Calculated properties

When the band of the O-H stretch of weakly hydrogen-bonded OH bonded to Si (the higher in wavenumber of 2 such; one mode per cell) at the reacting site before the step O-Hf(C5H5)2Cl* + H2O → O-Hf(C5H5)2(OH)* + HCl (earlier: HfCp2Cl2 binds at O-H and loses Cl as HCl) on low-cristobalite SiO2(101) (single-silanol coverage: 4.9 nm⁻²) (supercell cross-section 1.6 nm²) is calculated with rev-vdW-DF2 (remark: such values missed their lab check in r2SCAN+rVV10), the harmonic wavenumber is 3579 cm-1. When the band of the Ga-O stretch of O bonded to two Ga and In (one mode per cell) at the reacting site before the step O-GaMe2* + H2O → O-GaMe(OH)* + CH4 (earlier: GaMe3 binds at O-H and loses Me as CH4) on amorphous InGaZnO4 surface with 6.9 OH groups per nm² (supercell cross-section 1.2 nm²) is calculated with PBEsol (remark: such values missed their lab check in r2SCAN+rVV10; one small patch, and a learned potential made the glass; noisy force constants), the harmonic wavenumber is 539 cm-1. We ran PBEsol on the band of the O-H stretch of weakly hydrogen-bonded OH bonded to two La (mixed with the O-H stretch of OH bonded to three La; one mode per cell) on (0001)-oriented hexagonal La2O3 with a hydroxylated surface (OH coverage: 10.0 nm⁻²) (supercell cross-section 1.2 nm²) (remark: such values missed their lab check in r2SCAN+rVV10; one of several forms of this termination) and found that its harmonic wavenumber is 3680 cm-1. When the band of the Ge-H stretch of GeH bonded to Ge and two Si (one mode per cell) at the reacting site after the step SiHCl3(g) → SiCl3* + H* (at the two atoms of one dimer (bare Ge and bare Ge)) on bare silicon (001) surface with a 2×1 reconstruction (supercell cross-section 2.4 nm²) is calculated with r2SCAN+rVV10 (remark: the product may have lower forms), the harmonic wavenumber is 2078 cm-1, the anharmonic wavenumber (Morse estimate) is 1998 cm-1 and the harmonic wavenumber with D in place of H is 1479 cm-1. We ran r2SCAN+rVV10 on the band of the antisymmetric Hf-O stretch of OH bonded to two Hf (mixed with the antisymmetric Hf-O stretch of O bonded to two Hf and Mo; 2 modes per cell) at the reacting site before the step O-H* + O-MoO2Cl* → (O)2MoO2* + HCl (earlier: MoO2Cl2 binds at O-H and loses Cl as HCl) on hydroxylated monoclinic HfO2(001) slab carrying 7.6 bridging OH groups per square nanometer (supercell cross-section 1.1 nm²) (remark: such values missed their lab check in r2SCAN+rVV10; less sure, as it couples to atoms that were held) and found that its harmonic wavenumber (intensity-weighted mean) is 535 cm-1 and its harmonic wavenumber with D in place of H is 519 cm-1. When the band of the rock of CH3 bonded to C (mixed with the twist of CH2 bonded to C and Zn; wag of CH2 bonded to C and Zn; the 4th highest in wavenumber of 4 such; 2 modes per cell) at the reacting site after the step ZnEt2 → ZnEt* + Et* on adsorbate-free Ru(0001) (supercell cross-section 1.0 nm²) is calculated with PBEsol (remark: such values missed their lab check in r2SCAN+rVV10; the product may have lower forms), the harmonic wavenumber (intensity-weighted mean) is 900 cm-1. When the B_Al–Ga_Al center in AlN (aluminum nitride) (charge 0, Cs symmetry, local vibrational mode: the only one, mainly a stretch of N-B, in a phonon gap) is calculated with PBEsol at r2SCAN's lattice (remark: its lab check passed, but had no case like this), the harmonic wavenumber is 616 cm-1. When the C_O–N_O center in α-alumina (charge +2, C1 symmetry, local vibrational mode: the highest of 2, shared by the defect's C and N) is calculated with RPBE at r2SCAN's lattice (remark: its lab check passed, but had no case like this), the harmonic wavenumber is 1114 cm-1.